When iron diffusing interstitially in zinc telluride [F-43m] (zinc-blende, q=0, unpaired electrons: 2) is calculated with HSE06 (remark: The search reached its limit of time before it had tried every likely hop, so a lower path is likelier than usual; By HSE06's final energies the form with 4 unpaired electrons is 0.06 eV lower, but its own barrier failed a test), the 3D migration energy barrier Em is 0.72 eV. We ran r²SCAN on ZnBa2B6O12 [P-1] and found that its distance between the nearest boron and oxygen atoms is 1.32 Å, its distance between the nearest zinc and oxygen atoms is 1.88 Å and its distance between the nearest barium and oxygen atoms is 2.67 Å.